Simulation summary

Within r2SCAN+rVV10, polar orthorhombic (Pca21) HfO2 with N on 1.56% of the anion sites and F on 1.56% of the anion sites (stress-free, Hf32O62NF cell) (remark: not checked against measurements) is found to have a direction-averaged optical permittivity of 4.74. Within HSE06, gallium-site antimony (SbGa) in monoclinic GaAl7N8 in Cm (an ordered alloy) (remark: a further charge may be stable) is found to have a highest stable charge state of 2 e and a lowest stable charge state q of -2 e. the SiH2CH2CHCH2* → SiHCH2CHCH2* + H* step on the Si-terminated PtSi(011) slab (axes b < a < c) was studied in harmonic transition-state theory on optB88-vdW//rev-vdW-DF2 (remark: the same calculation in rev-vdW-DF2 missed its lab check on barriers), where its log10 of the rate constant of the forward reaction in s⁻¹ at 200 °C equals 9.4, its log10 of the rate constant of the forward reaction in s⁻¹ at 300 °C equals 10.0, its log10 of the rate constant of the forward reaction in s⁻¹ at 400 °C equals 10.4 and its log10(k_rev/s⁻¹) at 300 °C, per site at unit coverages equals 6.0. Within LAK on r2SCAN geometries, an O atom (bonded to 3 In and 1 Zn; 3.47 Å from the defect) at interstitial H (charge +1; as a hydroxyl; nearest metals Zn at 2.4 Å, In at 2.7 Å, In at 2.9 Å, In at 2.9 Å and In at 2.9 Å) in amorphous mixed oxide of indium, gallium and zinc in the atomic proportions 5:1:3 (remark: such values missed their lab check; a learned potential made the glass; includes a lasting rearrangement of the glass) is found to have an electric quadrupole coupling constant C_Q of the O-17 nucleus of -2.23 MHz. An In atom (bonded to 5 O; to 6 O without the defect; 3.26 Å from the defect) at an O vacancy holding two H (charge 0; as two H on metals; the missing O was bonded to 3 In and 1 Zn; nearest metals In at 2.1 Å, Zn at 2.3 Å, In at 2.5 Å, In at 2.6 Å and Zn at 3.4 Å) in amorphous In-Ga-Zn oxide (In:Ga:Zn = 1:1:2) was studied in r2SCAN (remark: not checked against measurements; a learned potential made the glass; includes a lasting rearrangement of the glass; with the core hole its sign may differ), where its In 1s binding energy shift in the initial-state approximation, relative to the In mean in the pristine film equals 0.25 eV and its In 1s BE shift (initial state only, same atom, defective minus pristine) equals 0.28 eV. Within r2SCAN+rVV10, the band of the rock of NH2 bonded to Si (2 modes per cell) at the reacting site before the step N-H* + Si(nPr)Cl3 → N-Si(nPr)Cl2* + HCl on β-Si3N4(0001) with NH2 and NH coverages of 6.0 and 6.0 nm⁻² (1.5 nm² cell) (remark: such values missed their lab check in r2SCAN+rVV10; less sure, as it couples to atoms that were held) is found to have an intensity-weighted band center in the harmonic approximation of 852 cm^-1 and an ω_harm (D in place of H) of 644 cm^-1. the CO adlayer on the Sc/Si-terminated ScSi(010) surface (c < a < b) (1.16 nm² cell) was studied in harmonic free energies on rev-vdW-DF2 (remark: not checked against measurements; rough, and ignores reactions), where its equilibrium surface density of the adlayer, 200 °C, 10 Pa CO equals 3.4 per nm², its equilibrium surface density of the adlayer, 300 °C, 10 Pa CO equals 3.4 per nm² and its equilibrium surface density of the adlayer, 400 °C, 10 Pa CO equals 3.4 per nm². the gas-phase reaction Ru(chd)(CO)2 + SiH3OH → RuH(OSiH3)(chd)(CO)2 (second reactant: a molecular model of a lone silanol, in its smallest model; surface modeled: silica; chd: 1,3-cyclohexadiene) was studied in ωB97X-D3(BJ), where its entropy of activation at 298 K and 1 bar (singlet pathway, from separated reactants) equals -180.0 J/(mol K) and its ZPE correction to the singlet barrier height measured from the isolated reactants equals -5.4 kJ mol⁻¹. Within LAK on r2SCAN geometries, a Zn atom (neighbours O at 1.95, 1.99, 2.00 and 2.05 Å; H at 1.69 Å; nearest metal Zn at 2.96 Å; 1.69 Å from the defect) at interstitial H (charge 0; as H on metal; nearest metals Zn at 1.7 Å, In at 2.0 Å, Zn at 3.1 Å, In at 3.2 Å and Ga at 3.3 Å) in amorphous mixed oxide of indium, gallium and zinc in the atomic proportions 2:1:2 (remark: a learned potential made the glass; the structure isn't a minimum in HSE06; the isotropic part lacks core polarization; this form is never the stable one in HSE06) is found to have a ⁶⁷Zn isotropic hf coupling of -52.7 MHz, a zinc-67 principal hyperfine parameter A of smallest magnitude of -31.0 MHz, a ⁶⁷Zn hyperfine tensor eigenvalue of second-largest magnitude of -52.1 MHz and a ⁶⁷Zn HFC tensor principal value of greatest magnitude of -75.0 MHz. Within r2SCAN+rVV10, the reaction P2(g) → P2* (adsorption of a growth species) on GaP (001) 2x2 with H surface termination (one H on each dimer, 1.18 nm² cell) (remark: its k-points omit Γ, so the gap may be too wide) is found to have a calculated gap of the thin slab with its surface states (before adsorption) of 1.89 eV and a calculated gap of the thin slab with its surface states (with the molecule adsorbed) of 1.19 eV. substitutional Te on the S site in freestanding 1T-SnS2 monolayer was studied in HSE06 (remark: such values missed their lab check), where its (2+/0) CTL above the VBM equals 0.38 eV, its (2+/0) CTL below the CBM equals 2.14 eV and its (+2/0) charge transition level relative to the vacuum level equals -7.06 eV. Within scalar-relativistic r2SCAN, the isolated neutral Cr–Br diatomic system (lowest electronic state found, relative to the separate atoms) (remark: not checked against measurements) is found to have a pair potential V(r) at r = 0.6 Å of 785.3 eV, a pair potential V(r) at r = 0.7 Å of 476.1 eV, a pair potential V(r) at r = 0.8 Å of 294.4 eV, a pair potential V(r) at r = 0.9 Å of 182.6 eV, a pair potential V(r) at r = 1 Å of 115.2 eV and a pair potential V(r) at r = 1.1 Å of 73.94 eV.